First-principles data

PBEsol predicts that a neutral Al antisite on the Ga site in InGa<sub>2</sub>AlSb<sub>4</sub> [Amm2, No. 38] (32-atom simulation cell) has a theoretical gap between filled and empty levels of 0.128 eV. SOGGA gives B20 RuGe a theoretical gap between filled and empty levels of 0.128 eV.